Simulation summary

compound; symmetry; system; theory; result
tetragonal Pt3ZrMg2; P4/mmm; -; HSE06; calculated energy gap 0.00 eV
orthorhombic MoW2Ta; Immm; at 4 GPa; HISS; "DOS near EF (about ±0.2 eV) 0.304 states/eV per atom; Fermi-surface average of vF 8.349 10⁵ m/s"